First-principles data

compound; symmetry; case; functional; remark; result
As3 Mg2 P1 Sn2; #5; Kᵢ; r²SCAN+rVV10; may include the filling of a band; "binding energy of a single interstitial K atom -1.69 eV; insertion voltage for a single K atom -1.69 V"
Al2 Fe3 Si3; #2; Kᵢ; DFT-r2SCAN; with one Al atom pushed out of its site, with the framework broken; binding energy of a single interstitial K atom -7.55 eV
Ga1 N1; -; Kᵢ; DFT-r2SCAN; -; "binding energy of a single interstitial K atom -9.39 eV; insertion voltage for a single K atom -9.39 V; partial atomic volume of a single added K atom 27.0 Å^3; change in total magnetic moment of the cell on adding one K atom 0.00 Bohr magnetons"
Lu2 O5 Zr1; #63; Kᵢ; DFT-r2SCAN; -; "binding energy of a single interstitial K atom -1.83 eV; insertion voltage for a single K atom -1.83 V; partial atomic volume of a single added K atom 9.1 Å^3; change in total magnetic moment of the cell on adding one K atom 1 Bohr magnetons"